r2SCAN meta-GGA run on amorphous In-Ga-Zn-O (In:Ga:Zn = 3:2:1), Ga atom (bonded to 4 O; 3.58 Å from the defect) at an O vacancy holding one H (charge -1; as H on metal; the missing O was bonded to 2 In and 2 Ga; nearest metals In at 2.0 Å, In at 2.3 Å, Ga at 2.3 Å, Ga at 2.3 Å and In at 2.9 Å) (remark: not checked against measurements; a learned potential made the glass; it may ionize in a larger cell; metals trap two of the electrons, and in HSE06 such forms are almost never as stable as charge +1; without the cell's charged background, about 0.2 eV higher per unit of positive charge; with the core hole its sign may differ) finished: initial-state gallium 1s core-electron binding energy minus its mean value in the film without defects = 0.07 eV, ΔEB(Ga 1s, initial state) with respect to the same site in the defect-free cell = 0.01 eV
r2SCAN meta-GGA run on CdTe (space group F-43m), 90° Shockley partial, Burgers vector 1/6⟨112⟩, line along ⟨110⟩, glide plane (111), lowest core structure found, dipole array with cores 21 Å apart (remark: not checked against measurements; the cell has little or no gap, so it may not be converged) finished: d_min(Cd-Te) at the Te core = 2.75 Å, largest Cd–Te bond distance at the Te core = 3.00 Å
HISS run on hydrogen interstitial near the interface of nitrided SiO2 on polar 4H-SiC surfaces, 1.2 Å into the amorphous SiO2 from interface 2, the C face, (000-1), of 4H-SiC against nitrided SiO2, bonded to 1 N at charge +1, bonded to 1 C at charge -1, Fermi level at the VBM of 4H-SiC, against H2 molecules (remark: one site in one model; its depth differs with its charge; not checked against measurements) finished: E^f (q = +1) = -1.85 eV
r2SCAN+rVV10 run on 0°-aligned WS2/WS2 bilayer (bottom layer AbA, top layer BcB), 4 GPa out-of-plane compression, bottom-to-top site notation, anions capitalized (remark: not checked against measurements) finished: 2D electron density lost by the bottom layer to the top layer = 3.71 ×10¹² cm⁻²